A (101̄1) surface slab of Mo₃Ti₄ (film thickness ~11 Å, {433}-oriented with respect to the parent cubic axes, Nb in place of the outermost Ti) was studied in r2SCAN, where its computed band gap equals 0.00 eV.